Computed values

MnAlSi in C2/c
functional: r2SCAN
density: 5.13 g cm⁻³
E_hull (compound itself excluded from the hull): 122 meV/atom
atomisation energy per atom: 4.03 eV/atom

AlMnTi in Cmcm, No. 63
functional: r2SCAN
V/N: 15.3 Å3/atom

GaMgS2Cl in P-3m1, No. 164
functional: r2SCAN
V/N: 21.9 Å3/atom

MoW2O9 in P-1, No. 2
functional: r2SCAN+U
theoretical band gap Eg: 1.79 eV